Computed values

Task: estimate the r2SCAN shifted to the HSE06 gap result for tetragonal AsCuKO₄ [I4̄, no. 82].
Answer: direct optical absorption onset E_onset at 1 μm⁻¹ 3.76 eV, theoretical E_onset − E_g 0.00 eV, direct optical absorption onset E_onset at 10 μm⁻¹ 3.78 eV, coefficient of direct absorption for 589 nm light 0.00 per μm and limiting efficiency of a 0.5-micrometre-thick solar cell based on the direct absorption spectrum 0.4 %

Q: What does r2SCAN+rVV10 give for Ba3ZnGa [Cmcm]?
A: The 400–700 nm absorption cross section per volume of a sphere in water in the small-particle limit is 34 μm²/μm³ and the 700–1350 nm absorption cross section per volume of a sphere in water in the small-particle limit is 6.8 μm²/μm³.

Task: estimate the r2SCAN meta-GGA result for orthorhombic intermetallic MgHf₂In₃ [Cmmm, no. 65].
Answer: bare conduction-electron plasma energy E_p 4.38 eV, lowest of the three principal unscreened plasma energies 3.89 eV, lowest-energy plasmon 13.34 eV, solar absorptivity of the opaque material 45 %, visible transmittance T_vis at a film thickness of 10 nm 18 % and width of the photon-energy range with hyperbolic dispersion 0.00 eV

Q: What does r2SCAN+U give for BaVWO6 [C2]?
A: The net magnetization is 0.088 T.

Task: estimate the r2SCAN meta-GGA result for orthorhombic scandium gold nitride (Sc₇Au₃N₂) [Cmmm, no. 65].
Answer: ⟨ε_2^inter⟩ (800–2500 nm) 21

Q: What does r2SCAN meta-GGA give for orthorhombic intermetallic Au₅Zn [Cmmm, no. 65]?
A: The reflectivity (450 nm) is 46 %, the reflectivity (550 nm) is 71 %, the reflectivity (633 nm) is 83 % and the reflectivity (650 nm) is 84 %.

Q: What does r2SCAN meta-GGA give for hexagonal intermetallic Ni₇Ga [P6̄m2, no. 187]?
A: The average Bader volume of Ni is 10.8 Å^3 and the average Bader volume of Ga is 10.9 Å^3.

Task: estimate the r2SCAN meta-GGA result for orthorhombic intermetallic YGa₄Al [Pmma, no. 51].
Answer: width of the photon-energy range with hyperbolic dispersion 0.00 eV and ⟨ε_2^inter⟩ (800–2500 nm) 85

Task: estimate the r2SCAN meta-GGA result for monoclinic intermetallic Sr₂IrIn₂ [C2/m, no. 12].
Answer: N(E_F) including spin-orbit coupling 0.57 per eV per atom

Q: What does r2SCAN with spin–orbit coupling give for monoclinic lead lutetium fluoride (PbLu₂F₈) [C2/m, no. 12]?
A: The VB spin splitting is 0.00 meV, the spin-splitting coefficient α_VB is 0.00 eV Å, the conduction-band spin splitting is 0.00 meV and the spin-splitting coefficient α for conduction electrons is 0.00 eV Å.

Q: What does r2SCAN+rVV10 give for monoclinic C₁₄H₁₁NO₄ [C2/c, no. 15]?
A: The energy spacing of the two uppermost valence bands is 0.12 eV.

Task: estimate the r2SCAN meta-GGA result for Hf4FeRu3 [Pmmm].
Answer: V/N 16.6 A^3/atom

Q: What does r2SCAN meta-GGA give for MgNi5Al6 [Cmmm]?
A: The ⟨ε_2^inter⟩ (800–2500 nm) is 22.

Q: What does r2SCAN meta-GGA give for orthorhombic intermetallic MoNi₆Zn [Pmm2, no. 25]?
A: The CIELAB lightness is 85, the a* is 1, the CIELAB b* is 1 and the CIE 1976 a,b chroma is 1.

Q: What does r2SCAN meta-GGA give for orthorhombic CoCr₂S₃Se [Imm2, no. 44]?
A: The distance to the convex hull is 10 meV atom⁻¹, the atomisation energy per atom is 4.17 eV per atom and the density is 4.44 g cm⁻³.

Task: estimate the HSE06 hybrid DFT result for CsZnAs [P-6m2].
Answer: theoretical band-gap energy 1.14 eV

Task: estimate the r2SCAN meta-GGA result for monoclinic silver manganese tantalum sulfide (Ag₂Mn₂TaS₆) [C2/m, no. 12].
Answer: EFG V_zz (Ta) -9.60 ×10²¹ V/m², EFG asymmetry (Ta) 0.01, absolute value of eQV_zz/h at the tantalum nucleus 736 MHz and highest Ta NQR frequency 158 MHz

Task: estimate the r2SCAN meta-GGA result for cubic intermetallic Ta₆VPt [Pm3̄, no. 200].
Answer: average net Bader charge per Ta atom 0.32 e, average net Bader charge per V atom 0.29 e and average net Bader charge per Pt atom -2.22 e

Q: What does r2SCAN+U+rVV10 give for Mn(H2SO4)2(HSO4)2 [P21/c]?
A: The hole mass along the a-axis is 2.0 m₀.

Q: What does r2SCAN meta-GGA give for hexagonal zirconium tantalum boride (ZrTa₂B₆) [P6/mmm, no. 191]?
A: The width of the photon-energy range with hyperbolic dispersion is 0.00 eV and the ⟨ε_2^inter⟩ (800–2500 nm) is 28.

Q: What does r2SCAN+U shifted to the HSE06 gap give for SrV6O11 [Cc]?
A: The zero-frequency electronic refractive index is 2.70, the electronic part of the relative permittivity (ε_el) is 7.27, the n(589 nm) is 2.79, the birefringence Δn at long wavelengths is 0.274, the double refraction for 589 nm light is 0.922 and the direct optical absorption onset E_onset at 1 μm⁻¹ is 1.50 eV.

Task: estimate the HSE06 hybrid DFT result for monoclinic Rb₃CmO₄ [P2/c, no. 13].
Answer: theoretical minimum vertical gap between the valence and conduction bands 1.73 eV and theoretical fundamental gap including spin–orbit effects 1.79 eV

Task: estimate the r2SCAN+rVV10 result for monoclinic sodium lanthanum neptunium selenide (Na₃LaNp₂Se₆) [C2/m, no. 12].
Answer: V/N 27.1 A^3/atom

Task: estimate the r2SCAN+U result for Cs2Np2(PO4)F7 [P21/c].
Answer: formation energy -3.45 eV per atom